DFT results

r2SCAN+U gives monoclinic MgCrP4O12 [C2/c] an energy above hull of 35 meV/atom and a density of 2.99 g/cm³.
DFT-r2SCAN gives tetragonal GdTbZn2As2O2 [P4mm] (remark: 4f levels left out) an energy above hull of 0.0 meV/atom, a density of 7.50 g/cm³ and a net moment without the 4f moments of Tb of 0.00 μB per formula unit.